DFT results

Q: What does r2SCAN give for Rb3BaBi(P2O7)2 in P21?
A: The effective hole mass parallel to b is 15 m_e, the effective mass of holes at 4° to the bc-plane normal is 23 m_e and the hole effective mass at 4° from the c axis is 34 m_e.

Task: estimate the r2SCAN result for VCu3Te2S2 in Cmm2, No. 35.
Answer: m_h* (∥ a) 0.37 m_e, effective hole mass along the crystallographic c axis 0.59 m_e and effective hole mass parallel to b 0.79 m_e

Task: estimate the r2SCAN result for FrK2PtO2 in Pnnm.
Answer: m_h* (∥ a) 9.9 m_e, effective hole mass parallel to b 14 m_e and effective hole mass along the crystallographic c axis 16 m_e

Task: estimate the r2SCAN+U result for Ni2Na2KO4 in P21/c, No. 14.
Answer: effective hole mass parallel to b 1.9 m_e and hole eff. mass (25° from [101]) 23 m_e

Task: estimate the r2SCAN result for RbLiS in P4/nmm.
Answer: hole effective mass in the ab plane 1.2 m_e and effective hole mass along the crystallographic c axis 8.4 m_e

Task: estimate the r2SCAN+rVV10 result for HgPbBaO2Br2 in Cm, No. 8.
Answer: hole band mass in a direction inclined at 3° to [100] 1.4 m_e, effective hole mass parallel to b 5.2 m_e and hole effective mass at 3° from the normal to the ab plane 5.8 m_e

Q: What does r2SCAN+U give for Ti3NaCs2F12 in R-3m, No. 166?
A: The hole effective mass in the ab plane is 7.6 m_e.

Task: estimate the r2SCAN+rVV10 result for C18H18N2O6 in P-1, No. 2.
Answer: hole effective mass m_h* at 4° from [010] 5.4 m_e and effective mass of holes at 20° to the bc-plane normal 25 m_e

Task: estimate the r2SCAN result for ordered NaSe0.5S0.5 in P-6m2, No. 187.
Answer: hole effective mass in the ab plane 2.9 m_e and effective hole mass along the crystallographic c axis 1.3 m_e

Q: What does r2SCAN+U+rVV10 give for PuCoBr6 in C2/m, No. 12?
A: The hole effective mass at 8° from the c axis is 1.9 m_e, the effective mass of holes at 8° to the bc-plane normal is 10 m_e and the effective hole mass parallel to b is 19 m_e.

Q: What does r2SCAN give for wurtzite BP?
A: The hole effective mass in the ab plane is 0.38 m_e and the effective hole mass along the crystallographic c axis is 0.56 m_e.

Q: What does r2SCAN give for Tl2CdSnO6 in R3?
A: The hole effective mass in the ab plane is 2.9 m_e and the effective hole mass along the crystallographic c axis is 5.0 m_e.